Task: estimate the rev-vdW-DF2 result for loss of one H atom from adsorbed CH$_{3}$CH(CH$_{3}$)CH$_{3}$ to the surface, forming CH$_{3}$CH(CH$_{2}$)CH$_{3}$* and H*, on Al-terminated Ni$_{2}$Al$_{3}$(10$\bar{1}$1) (remark: not checked against measurements).
Answer: reaction energy (each species adsorbed separately) -0.37 eV

Q: What does r²SCAN give for Ru (P6$_{3}$/mmc) (under (11$\bar{2}$0)[0001] shear, all other stress components relaxed) (remark: past the first instability in r2SCAN)?
A: The volume change (at 14% shear strain) is 1.2 %, the volume change (at 17.5% shear strain) is 1.8 %, the volume change (at 19.2% shear strain) is 2.0 % and the volume change (at 21% shear strain) is 2.3 %.

Q: What does PBEsol ΔSCF on HSE06 geometries give for a Ge atom (bonded to 3 Si at 2.40 to 2.69 Å and 1 Ge at 2.45 Å; 3.5 Å from the defect's centre; 4.7 Å into the Si0.5Ge0.5 from the interface) at a Ge vacancy (charge -2; 2.1 Å into the Si0.5Ge0.5 from the interface) in a stack of Si$_{0.5}$Ge$_{0.5}$ grown pseudomorphically on Si(001) (remark: atoms' shifts narrowly missed their lab check; one small model of the interface)?
A: The core-level Ge 2p binding-energy shift (relative to the same atom without the defect) is -0.74 eV, the initial-state part of the Ge 2p shift (relative to the same atom without the defect) is -0.65 eV and the final-state (screening) part of the Ge 2p shift (relative to the same atom without the defect) is -0.09 eV.

Task: estimate the ωB97M-V//ωB97X-D3(BJ) result for the reactant complex of the gas-phase protolysis Ta(N(CH3)2)5 + H2O2 → Ta(N(CH3)2)4(OOH) + HN(CH3)2 (singlet) (remark: not checked against measurements).
Answer: enthalpy at 298 K relative to the separated reactants -42.8 kJ/mol

Q: What does HSE06-D3(BJ)//r2SCAN+rVV10 give for the etch step (*O)SiF3 + HF(g) + HF(g) → *OH + HF(g) + SiF4(g) (HF breaking the last Si-O back bond, with a second HF as the proton's relay; once the site has reacted with 2 HF; the site also has a dative bond to *NH2) on a-Si$_{2}$N$_{2}$O (1.7 NH$_{2}$ nm⁻², 3.4 OH nm⁻², 3.4 NH nm⁻²) (Si centre, initial d(Si–F) = 1.64, 1.64, 1.67 Å, d(Si–N) = 1.75 Å, d(Si–O) = 1.77 Å, breaking the bond initially 1.77 Å long, 1.18 nm² cell) (remark: not checked against measurements; a proton is already shared or passed in the adsorbed state; one patch of a glass that a learned potential made; one site of one small amorphous model; other bonds change too; the reference surface relaxed to a lower form; the surface is metastable, as it has a lower form)?
A: The co-adsorption energy of both molecules before reaction (negative if bound) is -1.31 eV.

Q: What does HSE06 ΔSCF on r2SCAN+rVV10 geometries give for a Cl atom (in AlCl2; bonded to Al, and to Zr of the surface; accepting an H bond from O) of the adsorbed product of the step O-H* + AlCl3 → O-AlCl2* + HCl on hydroxyl-covered monoclinic ZrO$_{2}$(001) with a bridging OH density of 7.5 × 10¹⁴ cm⁻² (surface coverage 0.93 nm⁻²) (remark: not checked against measurements; the product may have lower forms)?
A: The core-level Cl 2p3/2 binding-energy shift (relative to Cl bonded to Al in gaseous AlCl3) is -2.84 eV.

Q: What does transition-state theory on r2SCAN+rVV10 give for the ligand transfer F* + HCl → Cl* + HF, which hands Cl to the added Ga atom (originally bonded to 6 F) on GaF$_{3}$(01$\bar{1}$2) plus one GaF$_{3}$ unit (cell area 2.01 nm²) (remark: this method missed its lab check on barriers; a barrierless path may exist; a surface atom is also pulled from its site; the saddle may be that of another motion)?
A: The log10 of the rate of crossing the barrier in s⁻¹ (from the gas at 1 Torr, per free site, 150 °C) is 1.3, the log10 of the rate of crossing the barrier in s⁻¹ (from the gas at 1 Torr, per free site, 250 °C) is 1.5, the log10 of the rate of crossing the barrier in s⁻¹ (from the gas at 1 Torr, per free site, 350 °C) is 1.7, the log10 of the rate constant of crossing the barrier in s⁻¹ (from the adsorbed state, 150 °C) is 7.7, the log10 of the rate constant of crossing the barrier in s⁻¹ (from the adsorbed state, 250 °C) is 8.5 and the log10 of the rate constant of crossing the barrier in s⁻¹ (from the adsorbed state, 350 °C) is 9.0.

Q: What does r2SCAN ΔSCF on r2SCAN+rVV10 geometries give for an O atom (in C2H3O2; bonded to C, and to In of the surface) of reacted acetic acid (split into C2H3O2 (on In) and H (on O)) on In$_{2}$O$_{3}$(111) (bixbyite, hydroxylated, bridging OH: 3.4 nm⁻²) (surface coverage 0.56 nm⁻²) (remark: other products may be lower)?
A: The core-level O 1s binding energy (from the vacuum level of the adsorbate-free surface, calibrated to one measured line) is 536.17 eV, the core-level O 1s binding-energy shift (relative to the substrate's own line) is 2.30 eV, the initial-state part of the O 1s shift (relative to the substrate's own line) is 0.91 eV and the final-state (screening) part of the O 1s shift (relative to the substrate's own line) is 1.39 eV.

Task: estimate the rev-vdW-DF2 on r2SCAN+rVV10 geometries result for the reaction Al-O + H2S → Al-SH + H-O of one molecule with one Al-O bond in glassy LaAlO$_{3}$ (local environment of one typical 1.72 Å bond: 4 O around the attacked Al, 1 Al and 2 La around the leaving O, whose remaining bonds make 127° and 127° with that bond) (remark: the same calculation in r2SCAN+rVV10 missed its lab check on reaction energies; a learned potential made the glass; other bonds change too; the search is unsure in glasses with a metal; the molecule falls apart with no barrier; the attacked bond doesn't fully break; includes a lasting rearrangement of the glass).
Answer: reaction energy (from the free gas and the empty glass, negative if favourable) 1.40 eV

Task: estimate the r2SCAN molecular dynamics result for a recoiling P atom in GaP (F-43m) (bonded to 4 Ga, 144-atom cell at 0 K, kicked along [-0.08 -1 -0.75], 33° from pointing at a bonded neighbour, on a line that passes 0.6 Å from the P atom 3.8 Å ahead, one trajectory after a recoil of 20.6 eV).
Answer: potential energy over the perfect crystal's (at 39.56 fs) 11.45 eV, potential energy over the perfect crystal's (at 58.49 fs) 12.25 eV, potential energy over the perfect crystal's (at 86.59 fs) 14.58 eV, potential energy over the perfect crystal's (at 133.3 fs) 15.99 eV, potential energy over the perfect crystal's (at 193.9 fs) 13.43 eV and potential energy over the perfect crystal's (at 289.72 fs) 13.80 eV

Q: What does HSE give for N on O's site next to a vacancy of O in α-Al2O3 (R-3c) (net spin 1 μB at charge 0 and 0 μB at charge -1)?
A: The transition level above valence band (0/-1) is 4.65 eV and the transition level below conduction band (0/-1) is 3.46 eV.

Task: estimate the r2SCAN molecular dynamics result for the recoil ejection of HfF2 from the surface of amorphous HfO2 with 6.7 OH per nm², then modified (OH replaced by F: 3.3 per nm²) (kick along the outward normal to the group HfF2 as a whole with ligands that it shared with its neighbours, which has 4 Hf-O and 1 F-Hf bonds to the surface and whose Hf lies 1.91 Å below the highest atom, 1.19 nm² cell at 0 K, one trajectory after a recoil of 13.9 eV, the departing fragment being the kicked atoms with any ligands that hung on them, less any that have broken away) (remark: may be off, as the trajectory didn't conserve energy well; a learned potential made the glass).
Answer: force pulling the departing fragment back (at 263.28 fs) -0.22 eV/Å

Task: estimate the r2SCAN-D4//rev-vdW-DF2 result for solid Re(Et)O3 (molecular crystal, space group P21/c, Z = 4 in the primitive cell) (remark: the same calculation in rev-vdW-DF2 missed its lab check on differences between like compounds; melting and decomposition are ignored; this method overstates metal-organics' vapor pressures, on average over tenfold).
Answer: log10 of the vapor pressure in Pa (-50 °C) -1.9, log10 of the vapor pressure in Pa (0 °C) 1.2, log10 of the vapor pressure in Pa (25 °C) 2.3, log10 of the vapor pressure in Pa (50 °C) 3.2 and sublimation temperature at a vapor pressure of 1 Torr 294 K

Task: estimate the GGA-PBEsol result for randomly placed V atoms on Ni sites in NiSi (Pnma) (12.0 per 100 lattice sites, or 24% of the Ni sites, begun with parallel moments) (remark: a cell changed shape, which a film might not allow).
Answer: typical distance from V to the nearest V 2.60 Å, typical distance from V to the nearest Ni 2.69 Å, typical distance from V to the nearest Si 2.38 Å, typical distance from Ni to the nearest Ni 2.68 Å, typical distance from Ni to the nearest Si 2.29 Å and typical distance from Si to the nearest Si 2.55 Å

Task: estimate the r²SCAN result for As on Ga's site at the As core of the perfect 60° dislocation in GaAs (F-43m) (Burgers vector 1/2⟨110⟩, line along ⟨110⟩, glide plane (111), core structure: glide set, with a 5/7 ring and a single period, one defect per 16.0 Å of line) (remark: this method missed its lab check in Si).
Answer: binding energy to the dislocation (positive if they attract, Fermi level 0.16 eV above the valence band) 0.90 eV and binding energy to the dislocation (positive if they attract, Fermi level 0.72 eV above the valence band) 1.03 eV

Task: estimate the r2SCAN+rVV10//rev-vdW-DF2 result for decomposition of chemisorbed OH into hydrogen and oxygen adatoms on Ir(211) pre-covered with 9.1 oxygen atoms per nm² (A = 1.09 nm²) (remark: not checked against measurements; the layer rearranges into a higher form than its reference, and a lower one may exist; the layer rearranges into a lower form than its reference; the layer has a lower arrangement that the search missed; the search may have missed a lower arrangement of the layer).
Answer: reaction energy (each species adsorbed separately) 0.66 eV

Task: estimate the r2SCAN+rVV10 + transition-state theory with a kT/h prefactor result for an O vacancy in the near-interface region of amorphous SiO$_{2}$ on a single MoS$_{2}$ layer (4.5 Å into the amorphous SiO2 from interface 1, total charge +1, reaction: Si-H-Si → Si-Si + H on a nearby anion) (remark: one path at one site in one model; the products have a lower arrangement; not checked against measurements).
Answer: log10 of the zero-point-corrected reverse rate per second (at 125 °C) -4.1 and log10 of the zero-point-corrected reverse rate per second (at 400 °C) 3.1

Q: What does rev-vdW-DF2//r2SCAN+rVV10 give for the etch step *Ti + *OH + HF(g) + NH3(g) → *Ti-F + H2O(g) + NH3(g) (HF turning OH into H2O, with NH3 as the proton's relay, with its F going to Ti) on hydroxylated tetragonal SrTiO$_{3}$(001) with SrO termination (OH bridging two Sr: 3.3 nm⁻², lattice OH: 3.3 nm⁻²) (cell area 1.21 nm²) (remark: not checked against measurements; a higher saddle may lie on the way; the saddle covers only a later part of the step; the surface is metastable, as it has a lower form)?
A: The activation barrier (from the start of the path) is 1.10 eV and the transition-state energy (relative to the separated reactants) is -1.07 eV.

Q: What does DLPNO-CCSD(T)/CBS//B3LYP-D4 plus ωB97M-V/SMD solvation with no outer waters and a literature proton hydration energy give for [Ag(C$_{5}$H$_{7}$O$_{2}$)(H$_{2}$O)] = [Ag(C$_{5}$H$_{7}$O$_{2}$)(OH)]⁻ + H⁺ in aqueous solution (ligand, in any protonation state: acetylacetonate) (remark: the same calculation in ωB97M-V/SMD missed its lab check; the method's mean absolute error on like measurements is 4.4 log units)?
A: The pKa at 25 °C is 13.0.

Task: estimate the rev-vdW-DF2//r2SCAN+rVV10 result for the etch step (*Si)GeCl3 + *Si-Cl → *Si-*Si + GeCl4(g), where the two that stay were already bonded before the step (GeCl4 leaving, with a neighbour's Cl; once the site has reacted with 2 HCl) on (2×1) Si$_{0.5}$Ge$_{0.5}$(100) with one chlorine atom chemisorbed on each atom of the surface dimers (four-coordinate Ge site, Ge-Cl = 2.15/2.16/2.16 Å and Ge-Si = 2.45 Å in the initial state, 2.45 Å bond dissociates, 1.22 nm² periodic cell) (remark: r2SCAN+rVV10 missed its lab check on desorption; includes the strain of a crowded layer; may include the relief of strain in an etched pit; one random arrangement of the alloy).
Answer: reaction energy (to the separated products) 1.46 eV and desorption energy of the gaseous product 0.30 eV

Q: What does PBEsol on HSE06 geometries give for an As dangling bond (backed by two Ga and one In) with added F (charge 0; 0.9 Å into the In0.5Ga0.5As from the interface; nearest its centre are As at 0.9 Å, F at 0.9 Å and Ga at 2.6 Å) in a stack of Al$_{2}$O$_{3}$ on (110)-oriented In$_{0.5}$Ga$_{0.5}$As (remark: atoms' shifts narrowly missed their lab check; one small model of the interface; the alloy is an ordered stand-in)?
A: The initial-state As 3d binding-energy shift caused by the defect (one atom 0.9 Å from the defect's centre) is 0.82 eV, the initial-state Ga 2p binding-energy shift caused by the defect (one atom 2.6 Å from the defect's centre) is 0.04 eV, the initial-state Ga 2p binding-energy shift caused by the defect (one atom 2.8 Å from the defect's centre) is 0.08 eV, the initial-state In 3d binding-energy shift caused by the defect (one atom 2.9 Å from the defect's centre) is -0.04 eV, the initial-state O 1s binding-energy shift caused by the defect (one atom 3.0 Å from the defect's centre) is -1.34 eV and the initial-state O 1s binding-energy shift caused by the defect (one atom 3.1 Å from the defect's centre) is -0.21 eV.

Task: estimate the HSE result for O-vacancy defect near the interface of an amorphous La$_{2}$O$_{3}$ film on amorphous HfO$_{2}$ (site in the amorphous La$_{2}$O$_{3}$ film, 2.3 Å off interface 1, CN = 4 (La)) (remark: one site in one model; shallow levels aren't counted; includes a wider rearrangement of the stack; a lower structure may be missing).
Answer: stable charge with the Fermi level at the VBM of amorphous La2O3 2 e and stable charge with the Fermi level at the CBM of amorphous La2O3 -2 e

Q: What does PBE0-D3(BJ)/SMD//B3LYP-D4 with no outer waters give for the aqueous conversion of [TaOF2(OH)2(H2O)]⁻ (distorted octahedral, singlet) to [TaF2(OH)4]⁻ (octahedral, singlet) (stoichiometry completed with H₂O(l)) (remark: not checked against measurements)?
A: The standard Gibbs energy change at 25 °C is 1.8 kJ/mol.

Task: estimate the B3LYP-D4/C-PCM result for the transition state in the aqueous cleavage of the Ge-Si bond of GeH2(SiH3)-SiH3 (a cluster model of SiGe) by water (2 further explicit waters, in pure water, direct path with no adduct; at this point: Ge-O forms, Ge-Si breaks and H transfer).
Answer: Ge-Si distance (bond to the leaving group) 3.048 Å, magnitude of the imaginary frequency 173 cm-1, Ge-O distance (forming bond) 2.004 Å and angle between the forming bond and the bond to the leaving group 77 degrees

Task: estimate the r²SCAN result for a pair made of a substitutional Au impurity and a substitutional Sb impurity in Si-I (most stable geometry for each charge state) (remark: the spin is unsure).
Answer: lowest principal value of the elastic dipole (positive if it expands the crystal) (charge +1, Fermi level at the valence band top) 1.8 eV, middle principal value of the elastic dipole (positive if it expands the crystal) (charge +1, Fermi level at the valence band top) 9.1 eV and highest principal value of the elastic dipole (positive if it expands the crystal) (charge +1, Fermi level at the valence band top) 16.5 eV

Q: What does r²SCAN give for a Zn atom (bonded to 4 O; 3.08 Å from the defect) at an O vacancy holding two H (charge +2; as one H on metal and a hydroxyl; the missing O was bonded to 4 Zn; nearest metals Zn at 1.8 Å, Zn at 2.1 Å, Zn at 2.7 Å, Zn at 2.9 Å and Ga at 3.5 Å) in non-crystalline In–Ga–Zn oxide with [In]:[Ga]:[Zn] = 1:3:6 (remark: such values missed their lab check; a learned potential made the glass)?
A: The quadrupole coupling C_Q of ⁶⁷Zn is -18.2 MHz and the field-gradient asymmetry η is 0.61.

Q: What does HSE06-D3(BJ)//r2SCAN+rVV10 give for the etch step (*Ge)SiH2(OH) + HF(g) + H2O(g) → *GeH + H2O(g) + SiH2F(OH)(g) (HF breaking the last Si-Ge back bond, with H2O as the proton's relay) on (111) surface of germanium with every outermost atom terminated by a single hydrogen atom (in-plane cell area of 1.25 nm²) (remark: r2SCAN+rVV10 missed its lab check on barriers)?
A: The activation barrier (from the adsorbed state) is 1.10 eV, the transition-state energy (relative to the separated reactants) is 0.19 eV and the reverse barrier (from the adsorbed products) is 1.56 eV.

Q: What does PBEsol on HSE06 geometries give for a regular C-C bond with added 2 F (charge -2; 0.2 Å into the amorphous SiO2 from the interface at the Si face (0001) of 4H-SiC; nearest its centre are H at 0.6 Å, C at 1.2 Å and F at 1.4 Å) in a stack of SiO$_{2}$/4H-SiC (polar faces, model 4) (remark: atoms' shifts narrowly missed their lab check; one small model of the interface; the passivant doesn't stay bonded at the defect)?
A: The initial-state O 1s binding-energy shift caused by the defect (one atom 3.2 Å from the defect's centre, the lower in value of 2 sorts there) is -1.25 eV, the initial-state O 1s binding-energy shift caused by the defect (one atom 3.2 Å from the defect's centre, the higher in value of 2 sorts there) is -1.01 eV, the initial-state Si 2p binding-energy shift caused by the defect (one atom 3.2 Å from the defect's centre) is -0.81 eV, the initial-state O 1s binding-energy shift caused by the defect (mean over 2 atoms 3.4 Å from the defect's centre, the lower in value of 2 sorts there) is -1.60 eV, the initial-state O 1s binding-energy shift caused by the defect (one atom 3.4 Å from the defect's centre, the higher in value of 2 sorts there) is -1.49 eV and the initial-state C 1s binding-energy shift caused by the defect (one atom 3.4 Å from the defect's centre) is -1.09 eV.

Q: What does GGA-PBEsol give for the band of the O-H stretch of OH bonded to Ge (one mode per cell) at the reacting site before the step Ge-O-H* + HfCl4 → Ge-O-HfCl3* + HCl (earlier: GeCl4 binds at O-H and loses Cl as HCl, then H2O replaces the grafted group's Cl with OH, releasing HCl (three times)) on α-cristobalite SiO2(101) with 4.9 single silanols per nm² (1.6 nm² cell)?
A: The mean length of the stretching bonds is 0.974 Å.

Task: estimate the r²SCAN result for oxygen vacancy with incorporated fluorine near the interface between amorphous La$_{2}$O$_{3}$ and the amorphous SiO$_{2}$ beneath it (d$_{int}$ = 2.4 Å (in a-La$_{2}$O$_{3}$, from interface #1)) (remark: one site in one model; the glass itself may hold the carrier; the same calculation in HSE06 missed its lab check).
Answer: transition level above valence band of amorphous La2O3 (+1/0) 3.32 eV

Q: What does B3LYP-D4/C-PCM give for INT2 on the aqueous-phase pathway for Si–N bond breaking by H$_{3}$PO$_{4}$ in the SiF$_{3}$-N(SiH$_{3}$)$_{2}$ cluster model of silicon nitride (1 further explicit water, etchant at 1 mol/L, associative path; at this point: adduct)?
A: The Si-N distance (bond to the leaving group) is 1.978 Å, the Si-O distance (new bond) is 1.661 Å and the angle between the new bond and the bond to the leaving group is 86 degrees.

Q: What does r²SCAN give for an O atom (bonded to 3 Ga; 2.60 Å from the defect) at interstitial H (charge -1; as H on metal; nearest metals Ga at 1.6 Å, Ga at 2.8 Å, Ga at 2.9 Å, Ga at 3.0 Å and Ga at 3.2 Å) in non-crystalline Ga$_{2}$O$_{3}$ (remark: not checked against measurements; a learned potential made the glass; usually not the lowest form at this charge; without the cell's charged background, about 0.2 eV higher per unit of positive charge; with the core hole its sign may differ)?
A: The initial-state O 1s binding-energy shift (relative to its element's mean in the defect-free film) is -0.02 eV and the initial-state O 1s binding-energy shift (relative to the same atom without the defect) is -0.56 eV.